Simulation summary

Task: estimate the vdW-DF-C09 result for a freestanding sheet of ZnSiCS (R3m) (2 monolayers).
Answer: density of states within about 0.2 eV of the Fermi level 0.218 states/eV per atom

Q: What does PET-OMAD-S (machine-learned potential) give for vanadium nickel fluoride (VNiF) (R3m)?
A: The volume is 11.0 Å³ per atom.